DFT results

crystal	system	theory	remark	result
the reaction BF3* → BF2* + F* on Mo(110)	-	r²SCAN+rVV10//rev-vdW-DF2	not checked against measurements	reaction energy at infinite separation of the adsorbed species 0.11 eV
the reaction CN* → C* + N* on Mo/Si-terminated tetragonal MoSi2(110)	-	optB88-vdW//rev-vdW-DF2	not checked against measurements	reaction energy at infinite separation of the adsorbed species -1.38 eV
bare Ru(0001)	reaction TiCl4 → TiCl3* + Cl*, 1.01 nm² cell	rev-vdW-DF2//r²SCAN+rVV10	not checked against measurements; other bonds change too	energy of the adsorbed products relative to the separated reactants -2.99 eV
the reaction Ru(chd)(CO)3* → Ru(chd)(CO)2* + CO* on Ru/Si-terminated CsCl-type RuSi(110)	chd: 1,3-cyclohexadiene	RPBE//rev-vdW-DF2	this method puts whole depositions too far uphill	reaction energy at infinite separation of the adsorbed species -1.33 eV
Si(111) covered by 1 ML H (one per top Si atom)	etch step H(g) → H (on the site's own Si), with the surface's Si-Si (the named bond) parted, which frees SiH2(OH)2 (the first reaction of H• near the Si-Si back bond of (*Si)SiH(OH)2), 1.15 nm² cell	RPBE//r²SCAN+rVV10	not checked against measurements; its electronic state is in doubt	reaction energy relative to the separated reactants -1.26 eV
bare β-Si3N4(0001)	etch step HF(g) → F (on 1 Si) + H (on 1 N) (HF splitting its H-F bond, starting over Si and N), 1.50 nm² cell	rev-vdW-DF2//r²SCAN+rVV10	not checked against measurements; the surface is metastable, as it has a lower form	reaction energy relative to the separated reactants -3.48 eV; overall reaction energy of the same dissociative step from non-interacting reactants to the most stable final state found (which may not be bonded as written) -3.90 eV
H transfer to the surface, SiH3OC(CH3)(CHC(CH3)(O))* → SiH2OC(CH3)(CHC(CH3)(O))* + H*, on Cu(111)	-	rev-vdW-DF2	not checked against measurements; a lower, chelated state may have been missed	reaction energy at infinite separation of the adsorbed species -0.56 eV
otherwise clean mixed-dimer InP(001)-(2×4) surface	reaction Cl* + H* → HCl(g) (recombinative desorption) at the two atoms of one dimer (In-Cl and P-H), 2.77 nm² cell	ωB97M-V//r²SCAN+rVV10	not checked against measurements	energy of reaction to the separated products 1.61 eV
elementary step cyclo[C(C)CHCHCHCH]* + O* -> cyclo[C(C)CCHCHCH]* + OH* on the Ir(111) surface	-	RPBE//rev-vdW-DF2	not checked against measurements	reaction energy at infinite separation of the adsorbed species 0.37 eV
ZrSiO4 (amorphous)	reaction Si-O + H2O → Si-OH + H-O of one molecule with one Si-O bond, at one 1.67 Å bond picked as typical, with the attacked Si bonded to 4 O, and the leaving O to 1 Si and 2 Zr at angles of 126° and 129° to the bond	rev-vdW-DF2 on r²SCAN+rVV10 geometries	the same calculation in r2SCAN+rVV10 missed its lab check on reaction energies; a learned potential made the glass; other bonds change too; the search is unsure in glasses with a metal; the attacked bond doesn't fully break	net reaction energy E_rxn (reference: molecule in vacuum and empty glass matrix, negative values favorable) 0.16 eV
W(110) surface covered by half a monolayer of oxygen on triply coordinated sites in a (2×1) pattern	reaction Hf(NEtMe)4 → Hf(NEtMe)3* + NEtMe* (Hf(NEtMe)4 = tetrakis(ethylmethylamido)hafnium), 1.13 nm² cell	r²SCAN+rVV10	not checked against measurements	energy of the adsorbed products relative to the separated reactants -3.35 eV
reaction Al(N(CH3)2)(Cp)* → Al(N(CH3)2)* + (Cp)* on Al-terminated RuAl(100)	-	r²SCAN+rVV10//rev-vdW-DF2	this method puts whole depositions too far uphill	reaction energy at infinite separation of the adsorbed species 0.41 eV
SiH3N(C(CH3)(NCH(CH3)2))(CH(CH3)2)* → SiH2N(C(CH3)(NCH(CH3)2))(CH(CH3)2)* + H* on the Ni-terminated δ-Ni2Si(100) surface (axes b < a < c)	-	rev-vdW-DF2	not checked against measurements	reaction energy at infinite separation of the adsorbed species -0.37 eV
amorphous SiO2 (OH/Si = 1/6, modeled as Si36O75H6)	reaction Si-OH + H2 → Si-H + H2O of one molecule with one Si-OH bond, at one 1.62 Å bond picked as typical, with the attacked Si bonded to 4 O, and the leaving O to 1 H and 1 Si at an angle of 116° to the bond	rev-vdW-DF2 on r²SCAN+rVV10 geometries	the same calculation in r2SCAN+rVV10 missed its lab check on reaction energies; the glass is a bond-switching model	energy of reaction (referenced to the free gas and pristine glass, with the byproduct desorbed to the gas phase, negative when favorable) 1.11 eV
the reaction CH3CCH* → CH3C* + CH* on Si-terminated C54-TiSi2(111)	-	optB88-vdW//rev-vdW-DF2	not checked against measurements	reaction energy at infinite separation of the adsorbed species 0.57 eV
amorphous HfO2 film surface with an areal OH density of 6.7/nm²	reaction O-[C4H12NSi]* + Hf(OtBu)4 → O-Hf(OtBu)3* + [C4H12NSi]OtBu (Hf(OtBu)4 = tetrakis(tert-butoxo)hafnium) at a full inhibitor layer of bis(dimethylamino)dimethylsilane (bound by SiMe2(NMe2)2 + H* → SiC4H12N* + C2H7N; 1.7 per nm²), less one molecule per cell,, 1.19 nm² cell	rev-vdW-DF2//r²SCAN+rVV10	not checked against measurements; one patch of a glass that a learned potential made	energy of the adsorbed products relative to the separated reactants -0.30 eV; net reaction energy with reactants and products at infinite separation 0.12 eV
the reaction HN(CH3)2* → N(CH3)2* + H* on Si-terminated Mo3Si(110)	-	rev-vdW-DF2	not checked against measurements	reaction energy at infinite separation of the adsorbed species 0.22 eV
Ge(111) surface covered with adsorbed hydrogen	reaction SiH3(g) + H* → SiH4(g) (abstraction by a radical) at a surface Ge atom, 1.25 nm² cell	HSE06-D3(BJ)//r²SCAN+rVV10 with a ωB97M-V cluster correction	not checked against measurements; its electronic state is in doubt	ΔE_rxn from the separated reactants to the adsorbed products, prior to desorption -1.15 eV; desorption energy of the gaseous product 0.21 eV
formation of MoCl* and Cl* from MoCl2* on the Mo/N-terminated β-Mo2N(001) slab	-	rev-vdW-DF2	this method puts whole depositions too far uphill	reaction energy at infinite separation of the adsorbed species 0.31 eV
elementary step *IrCl(CO)3 + *Al → *Ir(CO)3 + *AlCl on the Al–Ir-terminated (110) surface of IrAl	-	RPBE//rev-vdW-DF2	this method puts whole depositions too far uphill	reaction energy at infinite separation of the adsorbed species -2.17 eV
the reaction AlH3* + CuI* → AlH3I* + Cu* on Al-terminated θ-CuAl2(001)	-	RPBE//rev-vdW-DF2	this method puts whole depositions too far uphill; the surface itself rearranges	reaction energy at infinite separation of the adsorbed species 0.23 eV
a-SiO2 (4.1 F/nm²)	etch step (*O)SiF3 + ClF3(g) → *OClF2 + SiF4(g) (ClF3 breaking the last Si-O back bond; once the site has reacted with 1 HF), at the Si that starts bonded to F at 1.56, F at 1.57, F at 1.57 and O at 1.61 Å, whose 1.61 Å bond breaks, 1.45 nm² cell	HSE06-D3(BJ)//r²SCAN+rVV10 with a CCSD(T) cluster correction	not checked against measurements; one patch of a glass that a learned potential made; one site of one small amorphous model; other bonds change too; the surface is metastable, as it has a lower form	reaction energy ΔEr (free reactants → free products) 0.01 eV; ΔE (separated reactants → adsorbed products) -0.35 eV
conversion of ZnF* + H* to Zn* + HF* over the rhodium (111) surface	-	optB88-vdW//rev-vdW-DF2	this method puts whole depositions too far uphill	reaction energy at infinite separation of the adsorbed species 0.78 eV
reaction Zr(N(CH3)2)2* + H* → Zr(N(CH3)2)* + HN(CH3)2* on Si-terminated ZrSi2(021) (axes c < a < b)	-	r²SCAN+rVV10//rev-vdW-DF2	this method puts whole depositions too far uphill	reaction energy at infinite separation of the adsorbed species 0.49 eV